First-principles data

| crystal | symmetry | theory | result |
|---|---|---|---|
| tetragonal Cu₆AgPt | #123 | MACE-MPA-0 (machine-learned potential) | compression modulus 134 GPa |
| orthorhombic Sn₃VO₈ | #71 | GGA-PBEsol | formation energy -1.87 eV per atom |